Simulation summary

Task: estimate the HSE06-D3(BJ)//r²SCAN+rVV10 with a ωB97M-V cluster correction result for the reaction O-H* + SiHCl3 → O-SiCl3* + H2 (first ligand exchange) on a-SiO2 at a surface coverage of 4.1 OH/nm² (1.45 nm² cell) (remark: not checked against measurements; one patch of a glass that a learned potential made).
Answer: E_ads before reaction (negative = bound) -0.75 eV, energy of the separated products relative to the separated reactants -1.16 eV, reaction energy from isolated reactants to adsorbed products (before desorption) -1.22 eV and gaseous product desorption energy 0.05 eV

Q: What does ωB97M-V//r²SCAN+rVV10 give for the etch step (*Si)(*SiH)SiF2 + H2O(g) → (*Si)SiF2(OH) + *SiH2 (H2O breaking the Si-Si chain bond; once the site has reacted with 1 HF) on Si(110) with every top Si atom bearing a single H (1.25 nm² cell) (remark: not checked against measurements)?
A: The reactant adsorption energy before reaction (negative means binding) is -0.23 eV, the E(product) − E(separated reactants) is -0.19 eV and the product energy relative to the isolated reactants, at the most favourable site found is -0.68 eV.